Q: What does r2SCAN + spin-orbit coupling give for CuNi2Pt3 in P4/mmm?
A: The orbital moment per Ni atom (M ∥ c) is 0.051 μB, the orbital moment per Cu atom (M ∥ c) is -0.006 μB, the mL(Ni) with spins along the a direction is 0.011 μB and the mL(Cu) with spins along the a direction is -0.010 μB.